Computed values

Electrons in NaInW2O8 (P2/c) was studied in r²SCAN + spin-orbit coupling (remark: The electrons are so heavy that they may hop rather than move in bands, which the calculation assumes), where its Seebeck coefficient at 900 K (doping 1e+18 per cm³) equals -827 μV/K, its Seebeck coefficient at 900 K (doping 1e+19 per cm³) equals -629 μV/K, its Seebeck coefficient at 900 K (doping 1e+20 per cm³) equals -430 μV/K and its Seebeck coefficient at 900 K (doping 1e+21 per cm³) equals -228 μV/K. Electrons as charge carriers in Ba4Si2Te5Se3 (P1) was studied in r²SCAN + spin-orbit coupling, where its Seebeck coefficient at 900 K (doping 1e+18 per cm³) equals -665 μV/K, its Seebeck coefficient at 900 K (doping 1e+19 per cm³) equals -466 μV/K, its Seebeck coefficient at 900 K (doping 1e+20 per cm³) equals -271 μV/K and its Seebeck coefficient at 900 K (doping 1e+21 per cm³) equals -94 μV/K. Within r²SCAN + spin-orbit coupling, holes in double perovskite Ba2YBiO6 (Fm-3m) is found to have a Seebeck coefficient at 900 K (doping 1e+18 per cm³) of 856 μV/K, a Seebeck coefficient at 900 K (doping 1e+19 per cm³) of 658 μV/K, a Seebeck coefficient at 900 K (doping 1e+20 per cm³) of 460 μV/K and a Seebeck coefficient at 900 K (doping 1e+21 per cm³) of 263 μV/K. Within HSE06 + spin-orbit coupling, electrons as charge carriers in AlLiK2P2 (Ibam) is found to have a Seebeck coefficient at 900 K (doping 1e+18 per cm³) of -666 μV/K, a Seebeck coefficient at 900 K (doping 1e+19 per cm³) of -468 μV/K, a Seebeck coefficient at 900 K (doping 1e+20 per cm³) of -280 μV/K and a Seebeck coefficient at 900 K (doping 1e+21 per cm³) of -132 μV/K. Within HSE06 + spin-orbit coupling, holes in Rb2U3O8(TeO3)2 (P-1) is found to have a Seebeck coefficient at 900 K (doping 1e+18 per cm³) of 724 μV/K, a Seebeck coefficient at 900 K (doping 1e+19 per cm³) of 526 μV/K, a Seebeck coefficient at 900 K (doping 1e+20 per cm³) of 327 μV/K and a Seebeck coefficient at 900 K (doping 1e+21 per cm³) of 124 μV/K. Within r²SCAN + spin-orbit coupling, electrons as charge carriers in Bi2Se3 (C2/m) (remark: The undoped crystal's own electrons and holes change the coefficient by 10 μV/K or more up to 10¹⁸ per cm³ at 600 K and up to 10¹⁹ at 900 K, and the second set's often at heavier doping and lower temperature too. Those values hang on the gap, and on giving electrons and holes the same relaxation time. r2SCAN usually makes a gap too narrow. HSE06 gives these bands a gap of 0.57 eV) is found to have a Seebeck coefficient at 900 K (doping 1e+18 per cm³) of -124 μV/K, a Seebeck coefficient at 900 K (doping 1e+19 per cm³) of -196 μV/K, a Seebeck coefficient at 900 K (doping 1e+20 per cm³) of -158 μV/K and a Seebeck coefficient at 900 K (doping 1e+21 per cm³) of -34 μV/K. Holes in TbOCl (P4/nmm) was studied in hybrid DFT (HSE06), where its Seebeck coefficient at 900 K (doping 1e+18 per cm³) equals 850 μV/K, its Seebeck coefficient at 900 K (doping 1e+19 per cm³) equals 651 μV/K, its Seebeck coefficient at 900 K (doping 1e+20 per cm³) equals 453 μV/K and its Seebeck coefficient at 900 K (doping 1e+21 per cm³) equals 260 μV/K. Within r²SCAN + spin-orbit coupling, holes in InMg2CuS4 (I-42m) is found to have a Seebeck coefficient at 900 K (doping 1e+18 per cm³) of 841 μV/K, a Seebeck coefficient at 900 K (doping 1e+19 per cm³) of 650 μV/K, a Seebeck coefficient at 900 K (doping 1e+20 per cm³) of 452 μV/K and a Seebeck coefficient at 900 K (doping 1e+21 per cm³) of 254 μV/K. Holes in RbY2CuS4 (Cmcm) was studied in r²SCAN + spin-orbit coupling (remark: The undoped crystal's own electrons and holes change the coefficient by 10 μV/K or more up to 10¹⁸ per cm³ at 900 K, and the second set's often at heavier doping and lower temperature too. Those values hang on the gap, and on giving electrons and holes the same relaxation time. r2SCAN usually makes a gap too narrow. HSE06 gives these bands a gap of 1.98 eV), where its Seebeck coefficient at 900 K (doping 1e+18 per cm³) equals 698 μV/K, its Seebeck coefficient at 900 K (doping 1e+19 per cm³) equals 566 μV/K, its Seebeck coefficient at 900 K (doping 1e+20 per cm³) equals 371 μV/K and its Seebeck coefficient at 900 K (doping 1e+21 per cm³) equals 192 μV/K. Electrons as charge carriers in NbSe2Cl2 (P-1) was studied in r²SCAN + spin-orbit coupling (remark: The undoped crystal's own electrons and holes change the coefficient by 10 μV/K or more up to 10¹⁸ per cm³ at 900 K, and the second set's often at heavier doping and lower temperature too. Those values hang on the gap, and on giving electrons and holes the same relaxation time. r2SCAN usually makes a gap too narrow. HSE06 gives these bands a gap of 1.87 eV), where its Seebeck coefficient at 900 K (doping 1e+18 per cm³) equals -592 μV/K, its Seebeck coefficient at 900 K (doping 1e+19 per cm³) equals -551 μV/K, its Seebeck coefficient at 900 K (doping 1e+20 per cm³) equals -355 μV/K and its Seebeck coefficient at 900 K (doping 1e+21 per cm³) equals -153 μV/K. Electrons as charge carriers in PdLuAs (P-62m) was studied in HSE06 + spin-orbit coupling, where its Seebeck coefficient at 900 K (doping 1e+18 per cm³) equals 0 μV/K, its Seebeck coefficient at 900 K (doping 1e+19 per cm³) equals -1 μV/K, its Seebeck coefficient at 900 K (doping 1e+20 per cm³) equals -8 μV/K and its Seebeck coefficient at 900 K (doping 1e+21 per cm³) equals -51 μV/K. Electrons as charge carriers in HfAg2Ba2Se5 (C2/m) was studied in r²SCAN + spin-orbit coupling (remark: The undoped crystal's own electrons and holes change the coefficient by 10 μV/K or more up to 10¹⁸ per cm³ at 600 K and up to 10¹⁹ at 900 K, and the second set's often at heavier doping and lower temperature too. Those values hang on the gap, and on giving electrons and holes the same relaxation time. r2SCAN usually makes a gap too narrow. HSE06 gives these bands a gap of 0.85 eV), where its Seebeck coefficient at 900 K (doping 1e+18 per cm³) equals -100 μV/K, its Seebeck coefficient at 900 K (doping 1e+19 per cm³) equals -287 μV/K, its Seebeck coefficient at 900 K (doping 1e+20 per cm³) equals -206 μV/K and its Seebeck coefficient at 900 K (doping 1e+21 per cm³) equals -46 μV/K. Within r²SCAN + spin-orbit coupling, electrons as charge carriers in ZrCl4 (P2/c) is found to have a Seebeck coefficient at 900 K (doping 1e+18 per cm³) of -835 μV/K, a Seebeck coefficient at 900 K (doping 1e+19 per cm³) of -636 μV/K, a Seebeck coefficient at 900 K (doping 1e+20 per cm³) of -438 μV/K and a Seebeck coefficient at 900 K (doping 1e+21 per cm³) of -239 μV/K. Within r²SCAN + spin-orbit coupling, holes in AlInCu2Se4 (I-4) (remark: The undoped crystal's own electrons and holes change the coefficient by 10 μV/K or more up to 10¹⁸ per cm³ at 600 K and up to 10¹⁹ at 900 K, and the second set's often at heavier doping and lower temperature too. Those values, of which some even have their sign reversed, hang on the gap, and on giving electrons and holes the same relaxation time. r2SCAN usually makes a gap too narrow. HSE06 gives these bands a gap of 1.42 eV) is found to have a Seebeck coefficient at 900 K (doping 1e+18 per cm³) of -131 μV/K, a Seebeck coefficient at 900 K (doping 1e+19 per cm³) of 507 μV/K, a Seebeck coefficient at 900 K (doping 1e+20 per cm³) of 375 μV/K and a Seebeck coefficient at 900 K (doping 1e+21 per cm³) of 188 μV/K. Holes in double perovskite TaScBa2O6 was studied in r²SCAN + spin-orbit coupling, where its Seebeck coefficient at 900 K (doping 1e+18 per cm³) equals 855 μV/K, its Seebeck coefficient at 900 K (doping 1e+19 per cm³) equals 656 μV/K, its Seebeck coefficient at 900 K (doping 1e+20 per cm³) equals 458 μV/K and its Seebeck coefficient at 900 K (doping 1e+21 per cm³) equals 260 μV/K. Within HSE06 + spin-orbit coupling, holes in Ca5As4 (Cmce) is found to have a Seebeck coefficient at 900 K (doping 1e+18 per cm³) of 51 μV/K, a Seebeck coefficient at 900 K (doping 1e+19 per cm³) of 361 μV/K, a Seebeck coefficient at 900 K (doping 1e+20 per cm³) of 217 μV/K and a Seebeck coefficient at 900 K (doping 1e+21 per cm³) of 81 μV/K. Within r²SCAN + spin-orbit coupling, holes in Al2GeS (I-42d) is found to have a Seebeck coefficient at 900 K (doping 1e+18 per cm³) of 812 μV/K, a Seebeck coefficient at 900 K (doping 1e+19 per cm³) of 616 μV/K, a Seebeck coefficient at 900 K (doping 1e+20 per cm³) of 419 μV/K and a Seebeck coefficient at 900 K (doping 1e+21 per cm³) of 229 μV/K. Electrons as charge carriers in PdS2 (C2/m) was studied in HSE06 + spin-orbit coupling, where its Seebeck coefficient at 900 K (doping 1e+18 per cm³) equals -355 μV/K, its Seebeck coefficient at 900 K (doping 1e+19 per cm³) equals -494 μV/K, its Seebeck coefficient at 900 K (doping 1e+20 per cm³) equals -311 μV/K and its Seebeck coefficient at 900 K (doping 1e+21 per cm³) equals -140 μV/K. Electrons as charge carriers in ordered Ba0.75Ca0.25O (Amm2) was studied in r²SCAN + spin-orbit coupling, where its Seebeck coefficient at 900 K (doping 1e+18 per cm³) equals -658 μV/K, its Seebeck coefficient at 900 K (doping 1e+19 per cm³) equals -461 μV/K, its Seebeck coefficient at 900 K (doping 1e+20 per cm³) equals -273 μV/K and its Seebeck coefficient at 900 K (doping 1e+21 per cm³) equals -125 μV/K. Within HSE06 + spin-orbit coupling, holes in LiNbO3-type ZnGeO3 is found to have a Seebeck coefficient at 900 K (doping 1e+18 per cm³) of 842 μV/K, a Seebeck coefficient at 900 K (doping 1e+19 per cm³) of 643 μV/K, a Seebeck coefficient at 900 K (doping 1e+20 per cm³) of 445 μV/K and a Seebeck coefficient at 900 K (doping 1e+21 per cm³) of 248 μV/K. Electrons as charge carriers in rhombohedral UCaO4 was studied in HSE06 + spin-orbit coupling (remark: The electrons are so heavy that they may hop rather than move in bands, which the calculation assumes), where its Seebeck coefficient at 900 K (doping 1e+18 per cm³) equals -876 μV/K, its Seebeck coefficient at 900 K (doping 1e+19 per cm³) equals -678 μV/K, its Seebeck coefficient at 900 K (doping 1e+20 per cm³) equals -479 μV/K and its Seebeck coefficient at 900 K (doping 1e+21 per cm³) equals -280 μV/K. Electrons in Li3NbO4 (I-43m) was studied in r²SCAN + spin-orbit coupling, where its Seebeck coefficient at 900 K (doping 1e+18 per cm³) equals -760 μV/K, its Seebeck coefficient at 900 K (doping 1e+19 per cm³) equals -562 μV/K, its Seebeck coefficient at 900 K (doping 1e+20 per cm³) equals -364 μV/K and its Seebeck coefficient at 900 K (doping 1e+21 per cm³) equals -168 μV/K. Holes in B2 RuHf (Pm-3m) was studied in r²SCAN + spin-orbit coupling (remark: The undoped crystal's own electrons and holes change the coefficient by 10 μV/K or more up to 10²¹ per cm³ at 300 K, up to 10²¹ at 600 K and up to 10²¹ at 900 K, and the second set's often at heavier doping and lower temperature too. Those values hang on the overlap, and on giving electrons and holes the same relaxation time), where its Seebeck coefficient at 900 K (doping 1e+18 per cm³) equals 10 μV/K, its Seebeck coefficient at 900 K (doping 1e+19 per cm³) equals 10 μV/K, its Seebeck coefficient at 900 K (doping 1e+20 per cm³) equals 11 μV/K and its Seebeck coefficient at 900 K (doping 1e+21 per cm³) equals 14 μV/K. Electrons as charge carriers in PdPrP (P63/mmc) was studied in hybrid DFT (HSE06), where its Seebeck coefficient at 900 K (doping 1e+18 per cm³) equals -19 μV/K, its Seebeck coefficient at 900 K (doping 1e+19 per cm³) equals -19 μV/K, its Seebeck coefficient at 900 K (doping 1e+20 per cm³) equals -20 μV/K and its Seebeck coefficient at 900 K (doping 1e+21 per cm³) equals -27 μV/K. Within HSE06 + spin-orbit coupling, holes in BaSrMgSb2 (Cmc21) is found to have a Seebeck coefficient at 900 K (doping 1e+18 per cm³) of 508 μV/K, a Seebeck coefficient at 900 K (doping 1e+19 per cm³) of 377 μV/K, a Seebeck coefficient at 900 K (doping 1e+20 per cm³) of 201 μV/K and a Seebeck coefficient at 900 K (doping 1e+21 per cm³) of 67 μV/K. Within r²SCAN + spin-orbit coupling, holes in AlTlSiO4 (Pnma) is found to have a Seebeck coefficient at 900 K (doping 1e+18 per cm³) of 848 μV/K, a Seebeck coefficient at 900 K (doping 1e+19 per cm³) of 650 μV/K, a Seebeck coefficient at 900 K (doping 1e+20 per cm³) of 451 μV/K and a Seebeck coefficient at 900 K (doping 1e+21 per cm³) of 252 μV/K. Within r²SCAN + spin-orbit coupling, holes in rock-salt RbF (Fm-3m) is found to have a Seebeck coefficient at 900 K (doping 1e+18 per cm³) of 995 μV/K, a Seebeck coefficient at 900 K (doping 1e+19 per cm³) of 797 μV/K, a Seebeck coefficient at 900 K (doping 1e+20 per cm³) of 598 μV/K and a Seebeck coefficient at 900 K (doping 1e+21 per cm³) of 399 μV/K. Within r²SCAN + spin-orbit coupling, electrons as charge carriers in Ga3Sr3Ge2SbO14 (P321) is found to have a Seebeck coefficient at 900 K (doping 1e+18 per cm³) of -517 μV/K, a Seebeck coefficient at 900 K (doping 1e+19 per cm³) of -321 μV/K and a Seebeck coefficient at 900 K (doping 1e+20 per cm³) of -143 μV/K. Within HSE06 + spin-orbit coupling, holes in PtCs2Cl4 (P4/mmm) (remark: The holes are so heavy that they may hop rather than move in bands, which the calculation assumes) is found to have a Seebeck coefficient at 900 K (doping 1e+18 per cm³) of 799 μV/K, a Seebeck coefficient at 900 K (doping 1e+19 per cm³) of 601 μV/K, a Seebeck coefficient at 900 K (doping 1e+20 per cm³) of 402 μV/K and a Seebeck coefficient at 900 K (doping 1e+21 per cm³) of 206 μV/K. Electrons as charge carriers in GaCuSr2O3S (P4/nmm) was studied in HSE06 + spin-orbit coupling, where its Seebeck coefficient at 900 K (doping 1e+18 per cm³) equals -489 μV/K, its Seebeck coefficient at 900 K (doping 1e+19 per cm³) equals -293 μV/K and its Seebeck coefficient at 900 K (doping 1e+20 per cm³) equals -119 μV/K. Within r²SCAN + spin-orbit coupling, holes in InAlN2 (Pmc21) is found to have a Seebeck coefficient at 900 K (doping 1e+18 per cm³) of 739 μV/K, a Seebeck coefficient at 900 K (doping 1e+19 per cm³) of 542 μV/K, a Seebeck coefficient at 900 K (doping 1e+20 per cm³) of 347 μV/K and a Seebeck coefficient at 900 K (doping 1e+21 per cm³) of 179 μV/K. Within HSE06 + spin-orbit coupling, holes in Sr10P6O24S (P-3) (remark: The holes are so heavy that they may hop rather than move in bands, which the calculation assumes) is found to have a Seebeck coefficient at 900 K (doping 1e+18 per cm³) of 754 μV/K, a Seebeck coefficient at 900 K (doping 1e+19 per cm³) of 556 μV/K, a Seebeck coefficient at 900 K (doping 1e+20 per cm³) of 356 μV/K and a Seebeck coefficient at 900 K (doping 1e+21 per cm³) of 146 μV/K.